[transition-state theory with Eckart tunneling on PW6B95-D3(BJ)//ωB97X-D3(BJ)] Co(CO)₃ + N₂O → CoO(CO)₃ + N₂ (O transfer, gas phase) (remark: the same calculation in ωB97M-V missed its lab check on rates; spin-contaminated; needs a change of spin, so may be far slower): doublet-channel log_10[k∞(100 °C)/(cm³ molecule⁻¹ s⁻¹)] = -24.9, doublet-channel log_10[k∞(200 °C)/(cm³ molecule⁻¹ s⁻¹)] = -22.3, doublet-channel log_10[k∞(300 °C)/(cm³ molecule⁻¹ s⁻¹)] = -20.5, doublet-channel log_10[k∞(400 °C)/(cm³ molecule⁻¹ s⁻¹)] = -19.3
[transition-state theory with Eckart tunneling on PW6B95-D3(BJ)//ωB97X-D3(BJ)] gas-phase oxidative addition Ru(chd)(CO)2 + H2O → RuH(chd)(OH)(CO)2, chd: 1,3-cyclohexadiene (remark: the same calculation in ωB97M-V missed its lab check on rates; part of the path wasn't followed, so the barrier may be higher; may be far slower at low pressure): common logarithm of the high-pressure limiting rate coefficient in cm³ molecule⁻¹ s⁻¹ at 100 °C = -29.2, common logarithm of the high-pressure limiting rate coefficient in cm³ molecule⁻¹ s⁻¹ at 200 °C = -25.9, common logarithm of the high-pressure limiting rate coefficient in cm³ molecule⁻¹ s⁻¹ at 300 °C = -23.7, common logarithm of the high-pressure limiting rate coefficient in cm³ molecule⁻¹ s⁻¹ at 400 °C = -22.2
[transition-state theory with Eckart tunneling on ωB97M-V//ωB97X-D3(BJ)] vapor-phase reaction of CoCl₂(TMEDA) with Si₂H₆ to form CoHCl(TMEDA) and SiH₃SiH₂Cl, tmeda: tetramethylethylenediamine (remark: not checked against measurements): common logarithm of the high-pressure limiting rate coefficient in cm³ molecule⁻¹ s⁻¹ at 100 °C = -29.0, common logarithm of the high-pressure limiting rate coefficient in cm³ molecule⁻¹ s⁻¹ at 200 °C = -26.1, common logarithm of the high-pressure limiting rate coefficient in cm³ molecule⁻¹ s⁻¹ at 300 °C = -24.1, common logarithm of the high-pressure limiting rate coefficient in cm³ molecule⁻¹ s⁻¹ at 400 °C = -22.8
[transition-state theory with Eckart tunneling on r²SCAN-D4//ωB97X-D3(BJ)] gas-phase reaction SiCl3(CH2CH2CH3) + Si(O)(OSiH3)3 → SiCl3(CH2CH2CH2) + Si(OH)(OSiH3)3, second reactant: a molecular model of a non-bridging oxygen, which is an Si-O radical; surface modeled: silica (remark: not checked against measurements; overstated, as the saddle lies below the reactants): common logarithm of the high-pressure limiting rate coefficient in cm³ molecule⁻¹ s⁻¹ at 100 °C = -12.9, common logarithm of the high-pressure limiting rate coefficient in cm³ molecule⁻¹ s⁻¹ at 200 °C = -13.9, common logarithm of the high-pressure limiting rate coefficient in cm³ molecule⁻¹ s⁻¹ at 300 °C = -14.5, common logarithm of the high-pressure limiting rate coefficient in cm³ molecule⁻¹ s⁻¹ at 400 °C = -14.9
[transition-state theory with Eckart tunneling on PBE0-D3(BJ)//ωB97X-D3(BJ)] gas-phase ligand exchange WH2Cp2 + Al(CH3)3 → WH(CH3)Cp2 + AlH(CH3)2 (remark: not checked against measurements): common logarithm of the high-pressure limiting rate coefficient in cm³ molecule⁻¹ s⁻¹ at 100 °C = -36.5, common logarithm of the high-pressure limiting rate coefficient in cm³ molecule⁻¹ s⁻¹ at 200 °C = -32.1, common logarithm of the high-pressure limiting rate coefficient in cm³ molecule⁻¹ s⁻¹ at 300 °C = -29.2, common logarithm of the high-pressure limiting rate coefficient in cm³ molecule⁻¹ s⁻¹ at 400 °C = -27.1
[transition-state theory with Eckart tunneling on r²SCAN-D4//ωB97X-D3(BJ)] gas-phase reaction MoCl5 + HOSiH2OSiH2OH → Mo(OSiH2OSiH2OH)Cl4 + HCl, second reactant: a molecular model of a pair of neighbouring silanols; surface modeled: silica (remark: not checked against measurements; a proton relay through the neighboring OH wasn't searched, and can be far lower): common logarithm of the high-pressure limiting rate coefficient in cm³ molecule⁻¹ s⁻¹ at 100 °C = -14.9, common logarithm of the high-pressure limiting rate coefficient in cm³ molecule⁻¹ s⁻¹ at 200 °C = -15.2, common logarithm of the high-pressure limiting rate coefficient in cm³ molecule⁻¹ s⁻¹ at 300 °C = -15.4, common logarithm of the high-pressure limiting rate coefficient in cm³ molecule⁻¹ s⁻¹ at 400 °C = -15.5
[transition-state theory with Eckart tunneling on r²SCAN-D4//ωB97X-D3(BJ)] gas-phase reaction C6H5NH2 + Si(OCH3)(OSiH3)3 → Si(OH)(OSiH3)3 + C6H5NHCH3, second reactant: a molecular model of a methoxy group; surface modeled: silica (remark: not checked against measurements): common logarithm of the high-pressure limiting rate coefficient in cm³ molecule⁻¹ s⁻¹ at 100 °C = -51.1, common logarithm of the high-pressure limiting rate coefficient in cm³ molecule⁻¹ s⁻¹ at 200 °C = -43.9, common logarithm of the high-pressure limiting rate coefficient in cm³ molecule⁻¹ s⁻¹ at 300 °C = -39.1, common logarithm of the high-pressure limiting rate coefficient in cm³ molecule⁻¹ s⁻¹ at 400 °C = -35.7
[transition-state theory with Eckart tunneling on PBE0-D3(BJ)//ωB97X-D3(BJ)] gas-phase reaction MoOF4 + SiH(OSiH3)3 → MoO(Si(OSiH3)3)F3 + HF, second reactant: a molecular model of a hydride; surface modeled: silica (remark: not checked against measurements; another of the model's groups binds in the highest saddle, which may lie too low): common logarithm of the high-pressure limiting rate coefficient in cm³ molecule⁻¹ s⁻¹ at 100 °C = -37.1, common logarithm of the high-pressure limiting rate coefficient in cm³ molecule⁻¹ s⁻¹ at 200 °C = -32.5, common logarithm of the high-pressure limiting rate coefficient in cm³ molecule⁻¹ s⁻¹ at 300 °C = -29.5, common logarithm of the high-pressure limiting rate coefficient in cm³ molecule⁻¹ s⁻¹ at 400 °C = -27.3
[transition-state theory with Eckart tunneling on PW6B95-D3(BJ)//ωB97X-D3(BJ)] exchange reaction Rh(CH₂CHCH₂)₃(g) + SiH₂Cl₂(g) → Rh(CH₂CHCH₂)₂Cl(g) + SiH₂ClCH₂CHCH₂(g) (remark: not checked against measurements; part of the path wasn't followed, so the barrier may be higher): common logarithm of the high-pressure limiting rate coefficient in cm³ molecule⁻¹ s⁻¹ at 100 °C = -24.3, common logarithm of the high-pressure limiting rate coefficient in cm³ molecule⁻¹ s⁻¹ at 200 °C = -22.5, common logarithm of the high-pressure limiting rate coefficient in cm³ molecule⁻¹ s⁻¹ at 300 °C = -21.2, common logarithm of the high-pressure limiting rate coefficient in cm³ molecule⁻¹ s⁻¹ at 400 °C = -20.4
[transition-state theory with Eckart tunneling on r²SCAN-D4//ωB97X-D3(BJ)] gas-phase proton-transfer reaction TaCl₅ + HCOOH → Ta(HCOO)Cl₄ + HCl (remark: the same calculation in ωB97M-V missed its lab check on rates): common logarithm of the high-pressure limiting rate coefficient in cm³ molecule⁻¹ s⁻¹ at 100 °C = -13.7, common logarithm of the high-pressure limiting rate coefficient in cm³ molecule⁻¹ s⁻¹ at 200 °C = -13.6, common logarithm of the high-pressure limiting rate coefficient in cm³ molecule⁻¹ s⁻¹ at 300 °C = -13.5, common logarithm of the high-pressure limiting rate coefficient in cm³ molecule⁻¹ s⁻¹ at 400 °C = -13.4
[transition-state theory with Eckart tunneling on PBE0-D3(BJ)//ωB97X-D3(BJ)] exchange reaction In(CH₃)₃(g) + SiH(CH₃)₃(g) → InH(CH₃)₂(g) + Si(CH₃)₄(g) (remark: not checked against measurements): common logarithm of the high-pressure limiting rate coefficient in cm³ molecule⁻¹ s⁻¹ at 100 °C = -33.5, common logarithm of the high-pressure limiting rate coefficient in cm³ molecule⁻¹ s⁻¹ at 200 °C = -29.7, common logarithm of the high-pressure limiting rate coefficient in cm³ molecule⁻¹ s⁻¹ at 300 °C = -27.3, common logarithm of the high-pressure limiting rate coefficient in cm³ molecule⁻¹ s⁻¹ at 400 °C = -25.5
[transition-state theory with Eckart tunneling on PBE0-D3(BJ)//ωB97X-D3(BJ)] gas-phase abstraction Co(tmeda)Cl2 + H → Co(CH3N(CH3)CH2CHN(CH3)CH3)Cl2 + H2, tmeda: tetramethylethylenediamine (remark: not checked against measurements; spin-contaminated; part of the path wasn't followed, so the barrier may be higher): common logarithm of the high-pressure limiting rate coefficient in cm³ molecule⁻¹ s⁻¹ at 100 °C = -13.0, common logarithm of the high-pressure limiting rate coefficient in cm³ molecule⁻¹ s⁻¹ at 200 °C = -12.6, common logarithm of the high-pressure limiting rate coefficient in cm³ molecule⁻¹ s⁻¹ at 300 °C = -12.2, common logarithm of the high-pressure limiting rate coefficient in cm³ molecule⁻¹ s⁻¹ at 400 °C = -12.0
[transition-state theory with Eckart tunneling on PBE0-D3(BJ)//ωB97X-D3(BJ)] gas-phase protolysis WH2Cp2 + HCl → WH2CpCl + CpH (remark: the same calculation in ωB97M-V missed its lab check on rates; a far lower saddle may exist): common logarithm of the high-pressure limiting rate coefficient in cm³ molecule⁻¹ s⁻¹ at 100 °C = -27.8, common logarithm of the high-pressure limiting rate coefficient in cm³ molecule⁻¹ s⁻¹ at 200 °C = -24.7, common logarithm of the high-pressure limiting rate coefficient in cm³ molecule⁻¹ s⁻¹ at 300 °C = -22.6, common logarithm of the high-pressure limiting rate coefficient in cm³ molecule⁻¹ s⁻¹ at 400 °C = -21.2
[transition-state theory with Eckart tunneling on CCSD(T)//ωB97X-D3(BJ)] gas-phase proton-transfer reaction ZrCl₄ + N₂H₄ → Zr(NH₂NH)Cl₃ + HCl (remark: the same calculation in ωB97M-V missed its lab check on rates; its basis overbinds saddles with such heavy atoms, so the barrier is probably too low): common logarithm of the high-pressure limiting rate coefficient in cm³ molecule⁻¹ s⁻¹ at 100 °C = -15.4, common logarithm of the high-pressure limiting rate coefficient in cm³ molecule⁻¹ s⁻¹ at 200 °C = -14.9, common logarithm of the high-pressure limiting rate coefficient in cm³ molecule⁻¹ s⁻¹ at 300 °C = -14.6, common logarithm of the high-pressure limiting rate coefficient in cm³ molecule⁻¹ s⁻¹ at 400 °C = -14.3
[transition-state theory with Eckart tunneling on r²SCAN-D4//ωB97X-D3(BJ)] gas-phase ligand exchange Rh(C2H4)2Cp + AlH3 → RhH(C2H4)2 + AlH2Cp (remark: not checked against measurements): common logarithm of the high-pressure limiting rate coefficient in cm³ molecule⁻¹ s⁻¹ at 100 °C = -17.9, common logarithm of the high-pressure limiting rate coefficient in cm³ molecule⁻¹ s⁻¹ at 200 °C = -15.9, common logarithm of the high-pressure limiting rate coefficient in cm³ molecule⁻¹ s⁻¹ at 300 °C = -15.2, common logarithm of the high-pressure limiting rate coefficient in cm³ molecule⁻¹ s⁻¹ at 400 °C = -15.0
[transition-state theory with Eckart tunneling on PBE0-D3(BJ)//ωB97X-D3(BJ) (ωB97X-V for some structures)] gas-phase reaction MoOCl4 + Si(NH2)(OSiH3)3 → Mo(OSi(OSiH3)3)(NH2)Cl4, second reactant: a molecular model of an amino group on oxide; surface modeled: silicon oxynitride (remark: not checked against measurements): common logarithm of the high-pressure limiting rate coefficient in cm³ molecule⁻¹ s⁻¹ at 100 °C = -28.0, common logarithm of the high-pressure limiting rate coefficient in cm³ molecule⁻¹ s⁻¹ at 200 °C = -25.8, common logarithm of the high-pressure limiting rate coefficient in cm³ molecule⁻¹ s⁻¹ at 300 °C = -24.3, common logarithm of the high-pressure limiting rate coefficient in cm³ molecule⁻¹ s⁻¹ at 400 °C = -23.3
[transition-state theory with Eckart tunneling on PBE0-D3(BJ)//ωB97X-D3(BJ)] gas-phase proton-transfer reaction NiCl₂ + HCOOH → Ni(HCOO)Cl + HCl (remark: the same calculation in ωB97M-V missed its lab check on rates; overstated, as the saddle lies below the reactants): common logarithm of the high-pressure limiting rate coefficient in cm³ molecule⁻¹ s⁻¹ at 100 °C = -10.7, common logarithm of the high-pressure limiting rate coefficient in cm³ molecule⁻¹ s⁻¹ at 200 °C = -11.0, common logarithm of the high-pressure limiting rate coefficient in cm³ molecule⁻¹ s⁻¹ at 300 °C = -11.3, common logarithm of the high-pressure limiting rate coefficient in cm³ molecule⁻¹ s⁻¹ at 400 °C = -11.5
[transition-state theory with Eckart tunneling on r²SCAN-D4//ωB97X-D3(BJ)] the gas-phase reaction MoOF4 + cyclo[NHSiH2NHSiH2] → MoO(NHSiH2NHSiH2F)F3, second reactant: a molecular model of a silazane ring of two Si; surface modeled: silicon nitride (remark: not checked against measurements; a structure keeps a stray imaginary mode; overstated, as the saddle lies below the reactants): common logarithm of the high-pressure limiting rate coefficient in cm³ molecule⁻¹ s⁻¹ at 100 °C = -10.7, common logarithm of the high-pressure limiting rate coefficient in cm³ molecule⁻¹ s⁻¹ at 200 °C = -11.6, common logarithm of the high-pressure limiting rate coefficient in cm³ molecule⁻¹ s⁻¹ at 300 °C = -12.2, common logarithm of the high-pressure limiting rate coefficient in cm³ molecule⁻¹ s⁻¹ at 400 °C = -12.6
[transition-state theory with Eckart tunneling on PW6B95-D3(BJ)//ωB97X-D3(BJ)] gas-phase reaction Hf(CH3O)(MeCp)2(CH3) + B(OH)(OSiH3)2 → Hf(OB(OSiH3)2)(CH3O)(MeCp)(CH3) + MeCpH, second reactant: a molecular model of boron's hydroxyl; surface modeled: silica; MeCpH: 1-methylcyclopentadiene (remark: not checked against measurements; part of the path wasn't followed, so the barrier may be higher): common logarithm of the high-pressure limiting rate coefficient in cm³ molecule⁻¹ s⁻¹ at 100 °C = -26.4, common logarithm of the high-pressure limiting rate coefficient in cm³ molecule⁻¹ s⁻¹ at 200 °C = -24.5, common logarithm of the high-pressure limiting rate coefficient in cm³ molecule⁻¹ s⁻¹ at 300 °C = -23.2, common logarithm of the high-pressure limiting rate coefficient in cm³ molecule⁻¹ s⁻¹ at 400 °C = -22.2
[transition-state theory with Eckart tunneling on ωB97M-V//ωB97X-D3(BJ)] the gas-phase abstraction Ru(C2H5)Cp(CO)2 + H → Ru(C2H4)Cp(CO)2 + H2 (remark: not checked against measurements): common logarithm of the high-pressure limiting rate coefficient in cm³ molecule⁻¹ s⁻¹ at 100 °C = -13.8, common logarithm of the high-pressure limiting rate coefficient in cm³ molecule⁻¹ s⁻¹ at 200 °C = -13.2, common logarithm of the high-pressure limiting rate coefficient in cm³ molecule⁻¹ s⁻¹ at 300 °C = -12.8, common logarithm of the high-pressure limiting rate coefficient in cm³ molecule⁻¹ s⁻¹ at 400 °C = -12.4
[transition-state theory with Eckart tunneling on r²SCAN-D4//ωB97X-D3(BJ)] protolytic ligand substitution of WF₆(g) with (CH₃)₃CNH₂(g) that produces W((CH₃)₃CNH)F₅(g) and releases HF(g) (remark: the same calculation in ωB97M-V missed its lab check on rates): common logarithm of the high-pressure limiting rate coefficient in cm³ molecule⁻¹ s⁻¹ at 100 °C = -27.3, common logarithm of the high-pressure limiting rate coefficient in cm³ molecule⁻¹ s⁻¹ at 200 °C = -24.8, common logarithm of the high-pressure limiting rate coefficient in cm³ molecule⁻¹ s⁻¹ at 300 °C = -23.1, common logarithm of the high-pressure limiting rate coefficient in cm³ molecule⁻¹ s⁻¹ at 400 °C = -21.9
[transition-state theory with Eckart tunneling on ωB97M-V//ωB97X-D3(BJ)] gas-phase protolysis Mo(N(CH3)2)4 + HCl → Mo(N(CH3)2)3Cl + HN(CH3)2 (remark: this method missed its lab check on rates; overstated, as the saddle lies below the reactants): common logarithm of the high-pressure limiting rate coefficient in cm³ molecule⁻¹ s⁻¹ at 100 °C = -11.0, common logarithm of the high-pressure limiting rate coefficient in cm³ molecule⁻¹ s⁻¹ at 200 °C = -11.1, common logarithm of the high-pressure limiting rate coefficient in cm³ molecule⁻¹ s⁻¹ at 300 °C = -11.2, common logarithm of the high-pressure limiting rate coefficient in cm³ molecule⁻¹ s⁻¹ at 400 °C = -11.3
[transition-state theory with Eckart tunneling on PW6B95-D3(BJ)//ωB97X-D3(BJ)] exchange reaction SiH₂I₂(g) + Al(CH₃)₃(g) → SiHI₂CH₃(g) + AlH(CH₃)₂(g) (remark: not checked against measurements): common logarithm of the high-pressure limiting rate coefficient in cm³ molecule⁻¹ s⁻¹ at 100 °C = -23.5, common logarithm of the high-pressure limiting rate coefficient in cm³ molecule⁻¹ s⁻¹ at 200 °C = -21.8, common logarithm of the high-pressure limiting rate coefficient in cm³ molecule⁻¹ s⁻¹ at 300 °C = -20.7, common logarithm of the high-pressure limiting rate coefficient in cm³ molecule⁻¹ s⁻¹ at 400 °C = -19.9
[transition-state theory with Eckart tunneling on PBE0-D3(BJ)//ωB97X-D3(BJ)] gas-phase reaction Ru(C2H5)Cp(CO)2 + cyclo[CH2SiH2CH2SiH2] → Ru(CH2SiH2CH2SiH2CH2CH3)Cp(CO)2, second reactant: a molecular model of a carbosilane ring of two Si; surface modeled: a low-k organosilicate (remark: not checked against measurements; part of the path wasn't followed, so the barrier may be higher): common logarithm of the high-pressure limiting rate coefficient in cm³ molecule⁻¹ s⁻¹ at 100 °C = -46.0, common logarithm of the high-pressure limiting rate coefficient in cm³ molecule⁻¹ s⁻¹ at 200 °C = -39.6, common logarithm of the high-pressure limiting rate coefficient in cm³ molecule⁻¹ s⁻¹ at 300 °C = -35.4, common logarithm of the high-pressure limiting rate coefficient in cm³ molecule⁻¹ s⁻¹ at 400 °C = -32.4